compound & symmetry & system & theory & remark & result & experiment \\
\hline
MgSiO3 & C2/m & neutral O vacancy (next to 1 Si), 30-atom cell & revPBE & - & calculated largest gap near EF 3.495 eV; calculated occupied-unoccupied gap 3.495 eV & undoped MgSiO3 (enstatite, Pbca): band gap = 8.8 eV (300 K, normal-incidence specular reflectance) \\
monoclinic Co3Al8 & C2/m & (1 0 0) slab, film 4.0 angstroms in thickness & DFT (PBE) & - & density of electronic states g(E) within roughly 0.2 eV on either side of the Fermi level 0.975 states/eV per atom & - \\
MgZnO2 & R-3m & (10-10) surface, 5.3 Å film & HSE06@PBE & - & electron affinity χ 3.57 eV & - \\
Co & Fm-3m & (110) surface, 4.9 Å film & DFT (PBE) & doubtful: it includes the strain energy of another functional's geometry & surface energy σ 3.34 J m-2 & Co (Fm-3m): mean surface energy = 2.282 J/m² (high temperature, near melting point) \\
fcc Au & - & - & DFT (PBEsol) & - & length of lattice vector a 4.104 Å & a = 4.07 Å (face-centered cubic, 293 K, printed as angstrom, possibly old kX scale) \\
orthorhombic ordered Nb0.5Ta0.5Si & Amm2 & (0 1 0) slab, film 4.9 angstroms in thickness & RPBE & - & density of electronic states g(E) within roughly 0.2 eV on either side of the Fermi level 0.708 states/eV per atom & - \\
Si2CGe & P3m1 & (11-20) surface, 5.1 Å film & DFT (PBE) & - & density of electronic states g(E) within roughly 0.2 eV on either side of the Fermi level 0.479 states/eV per atom & - \\
ZrTiSe4 & P2/m & sheet, 2 layers & DFT (LDA) & - & WF 5.52 eV & - \\
rhombohedral Sb2Te3 & R-3m & ultrathin sheet, 3-layer slab & PBE+D3(BJ) & - & cleavage energy 0.48 J m-2 & - \\
tetragonal ordered Cd0.5Hg0.5I2 & P-4m2 & neutral cadmium vacancy, supercell of 24 atoms & HSE06@PBE & doubtful & calculated largest gap near EF 1.473 eV & - \\
NbP2 & C2/m & (100) surface, 3.9 Å film & rev-vdW-DF2 & - & WF 4.42 eV & - \\
MgAl2TiO6 & P-3m1 & Cu substituting for Mg, 1 in 4 & DFT (PBEsol) & - & substitution energy 4.91 eV & - \\
monoclinic ordered PtGe0.375Si0.625 & Pm & neutral germanium vacancy (next to 1 Ge, 6 Pt and 1 Si), supercell of 32 atoms & DFT (r2SCAN) & - & mean outward relaxation of the nearest neighbours around the defect -0.038 Å; maximum host-atom displacement 0.211 Å & - \\
monoclinic TiGeSi & C2/c & (0 0 1) slab, film 10.8 angstroms in thickness & DFT (PBE) & doubtful: it includes the strain energy of another functional's geometry & surface energy σ 1.62 J m-2 & - \\
monoclinic HfZr5N6 & C2/m & neutral zirconium vacancy (site 2 of 3), 24-atom cell, μi = μi(pure element) & r2SCAN+D3(BJ) & doubtful: it includes the strain energy of another functional's geometry & formation energy 2.80 eV & - \\
rhombohedral NbSSe & R3m & ultrathin sheet, 4-layer slab & PBE+D3(BJ) & - & avg. NN distance rNN 2.506 Å; thickness excluding van der Waals radii 21.41 Å; mean layer spacing 6.055 Å & - \\
TiMoC & I-4m2 & - & DFT (r2SCAN) & - & length of lattice vector a 4.266 Å; c 8.535 Å & - \\
trigonal Al3As2Sb & P3m1 & (11-20) slab, film 6.2 angstroms in thickness & DFT (PBEsol) & - & electron affinity χ 5.10 eV & - \\
NbOSe & P63mc & sheet, 2 layers & DFT (PBE) & doubtful & WF 5.33 eV & - \\
hexagonal HfSSe & P-6m2 & neutral hafnium vacancy (next to 6 Se), 24-atom cell, μi = μi(pure element) & rev-vdW-DF2 & doubtful: it includes the strain energy of another functional's geometry & formation energy 5.06 eV & - \\
B2 NiMn & - & - & DFT (r2SCAN) & - & calculated band-gap energy 0.00 eV & NiMn (L1_0, P4/mmm): band gap = 0 eV (a metal, no gap) \\
cubic ordered Cs0.75Rb0.25H & Pm-3m & - & DFT (PBEsol) & - & εs 11.1 & - \\
HfZr2N3 & P-3m1 & (10-10) surface, 11.1 Å film & vdW-DF-C09 & - & density of electronic states g(E) within roughly 0.2 eV on either side of the Fermi level 0.383 states/eV per atom & - \\
orthorhombic ordered Ge0.5Si0.5O2 & Cmmm & - & rSCAN & - & calculated lowest direct bandgap 3.386 eV & - \\